Simulation summary

hydroxylated (101) face of α-cristobalite SiO2 with 4.9 OH nm⁻² present as single silanols, band of the antisymmetric C-H stretch of CH3 bonded to N (the lower in wavenumber of 2 such; 6 modes per cell) at the reacting site after the step Ge-O-H* + Hf(NMe2)4 → Ge-O-Hf(NMe2)3* + HNMe2 (earlier: GeCl4 binds at O-H and loses Cl as HCl, then H2O replaces the grafted group's Cl with OH, releasing HCl (three times)), 1.6 nm² surface cell by r²SCAN+rVV10 (remark: such values missed their lab check in r2SCAN+rVV10; the product may have lower forms) => minimum harmonic wavenumber among the band's modes 2969 cm-1, harmonic wave number of the uppermost mode in the band 2994 cm-1, harmonic frequency (E ⊥ surface) 2978 cm-1, harmonic frequency ω as probed by a surface-parallel IR field 2972 cm-1
hydroxylated α-Al2O3(0001) with a bridging OH density of 15.3 nm⁻², band of the bend of OH bonded to two Al (the 2nd highest in wavenumber of 4 such; 2 modes per cell) at the reacting site before the step Ru(chd)(CO)3 → Ru(chd)(CO)2* + CO (chd = 1,3-cyclohexadiene), 1.4 nm² surface cell by r²SCAN+rVV10 (remark: such values missed their lab check in r2SCAN+rVV10) => minimum harmonic wavenumber among the band's modes 912 cm-1, harmonic wave number of the uppermost mode in the band 927 cm-1
otherwise H-terminated Si(110), band of the Si-H stretch of SiH bonded to three Si (4 modes per cell) at the reacting site after the step SiCl4(g) → SiCl3* + Cl* (at two bonded surface atoms (bare Si and bare Si)), 1.3 nm² surface cell by r²SCAN+rVV10 (remark: the product may have lower forms) => minimum harmonic wavenumber among the band's modes 2180 cm-1, harmonic wave number of the uppermost mode in the band 2215 cm-1
uncovered (111) face of iridium, band of the rock of CH3 bonded to Pt (mixed with the bend of CH bonded to two C and Pt; 5 modes per cell) at the reacting site after the step Pt(MeCp)Me3 → Pt(MeCp)Me2* + Me*, 1.0 nm² surface cell by r²SCAN+rVV10 (remark: such values missed their lab check in r2SCAN+rVV10; other bonds also changed, which the equation doesn't show; the product may have lower forms) => minimum harmonic wavenumber among the band's modes 771 cm-1, harmonic wave number of the uppermost mode in the band 833 cm-1
hydroxylated monoclinic HfO2(-111) slab carrying 2.3 bridging and 2.3 terminal OH groups per square nanometer, band of the bend of OH bonded to two Hf (the lower in wavenumber of 2 such; 2 modes per cell) at the reacting site before the step O-H* + SiCl4 → O-SiCl3* + HCl, 1.3 nm² surface cell by r²SCAN+rVV10 (remark: such values missed their lab check in r2SCAN+rVV10) => minimum harmonic wavenumber among the band's modes 923 cm-1, harmonic wave number of the uppermost mode in the band 943 cm-1
uncovered (111) face of copper, band of the antisymmetric deformation of CH3 bonded to N (the higher in wavenumber of 2 such; 2 modes per cell) at the reacting site after the step SiMe3(NMe2) → SiMe3* + NMe2*, 0.9 nm² surface cell by r²SCAN+rVV10 (remark: such values missed their lab check in r2SCAN+rVV10; the product may have lower forms) => minimum harmonic wavenumber among the band's modes 1470 cm-1, harmonic wave number of the uppermost mode in the band 1485 cm-1
Mo(110) bearing 0.5 ML O at threefold hollow sites in a (2×1) arrangement, band of the symmetric Mo-O stretch of O bonded to three Mo (8 modes per cell), 1.1 nm² surface cell by r²SCAN+rVV10 (remark: such values missed their lab check in r2SCAN+rVV10) => minimum harmonic wavenumber among the band's modes 543 cm-1, harmonic wave number of the uppermost mode in the band 600 cm-1
β-Si3N4(0001) covered with NH2 (6.0 nm⁻²) and NH (6.0 nm⁻²), band of the symmetric N-C stretch of CH3 bonded to N (2 modes per cell) at the reacting site after the step N-H* + HfCp(NMe2)3 → N-Hf(C5H5)(NMe2)2* + HNMe2, 1.5 nm² surface cell by r²SCAN+rVV10 (remark: such values missed their lab check in r2SCAN+rVV10; the product may have lower forms) => minimum harmonic wavenumber among the band's modes 962 cm-1, harmonic wave number of the uppermost mode in the band 977 cm-1
amorphous InGaZnO4 with a surface OH density of 6.9 nm⁻², band of the rock of SiH3 bonded to O (2 modes per cell) at the reacting site before the step O-H* + O-SiH3* → (O)2SiH2* + H2 (earlier: SiH3(NiPr2) binds at O-H and loses NiPr2 as HNiPr2), 1.2 nm² surface cell by r²SCAN+rVV10 (remark: such values missed their lab check in r2SCAN+rVV10; one small patch, and a learned potential made the glass) => minimum harmonic wavenumber among the band's modes 720 cm-1, harmonic wave number of the uppermost mode in the band 742 cm-1, harmonic frequency (E ⊥ surface) 736 cm-1, harmonic frequency ω as probed by a surface-parallel IR field 728 cm-1
uncovered (110) face of tungsten, band of the C-H stretch of CH3 bonded to N (the higher in wavenumber of 2 such; 2 modes per cell) at the reacting site after the step SiMe3(NMe2) → SiMe3* + NMe2*, 1.1 nm² surface cell by r²SCAN+rVV10 (remark: such values missed their lab check in r2SCAN+rVV10; the product may have lower forms) => minimum harmonic wavenumber among the band's modes 2972 cm-1, harmonic wave number of the uppermost mode in the band 2977 cm-1